Compound, Symmetry, System, Method, Remark, Result
bcc Fe, Im-3m, "vanadium (V, which isn't a vacancy) on Fe's site", PBEsol, -, local magnetic moment on the solute atom -0.8 μB; change in total magnetic moment due to the defect -3.1 μB
α-cristobalite SiO2(101) with 4.9 single silanols per nm², -, "N atom (in H2HfI2N; bonded to 2 H and Hf; accepting an H bond from O) of the adsorbed product of the step O-HfI3* + NH3 → O-HfI2(NH2)* + HI (earlier: HfI4 binds at O-H and loses I as HI), coverage 0.61 per nm²", r2SCAN ΔSCF on r2SCAN+rVV10 geometries, "its lab check passed, but had no case like this; the product may have lower forms", binding energy Eb of the nitrogen 1s level with respect to the vacuum level of the surface without adsorbates (calibrated to one measured line) 403.84 eV
amorphous InGaZnO4 (cooled at 270 K/ps), -, "O atom (neighbours Ga at 1.84 Å (which has 4 O), Zn at 1.94 Å (4 O), Zn at 1.97 Å (4 O), In at 2.52 Å (6 O)), defect-free, quenched sample 5", r2SCAN, not checked against measurements; a learned potential made the glass, O 1s XPS binding energy shift (initial-state approximation) referenced to the mean of all O sites in the defect-free film 0.42 eV
GaAs, -, "migration of the boron interstitial, path: the lowest for long-range travel, charge -1", PBEsol, a rival form or path lies close; the same calculation in r2SCAN missed its lab check, "lowest principal component of the activation elastic dipole tensor, transition state minus the orientation average of the ground state (positive if the crystal expands) -0.1 eV; intermediate principal value of the saddle-point elastic dipole tensor relative to the orientation-averaged ground state (positive = expansive) 0.1 eV; ΔP_max, largest principal elastic dipole of the transition state after subtracting the orientation-averaged ground-state dipole (positive for dilatation of the crystal) 3.5 eV"